At the r2SCAN level, CNbSiW (space group #156) shows a V/N of 13 Å3/atom.